Computed values

Crystal & Symmetry & System & Theory & Calculated band gap [eV] \\
\hline
BaCaS$_4$Sr$_2$ & Cmmm, No. 65 & -3% biaxial (001) strain at constant perpendicular cell length & HSE06 & 3.1 \\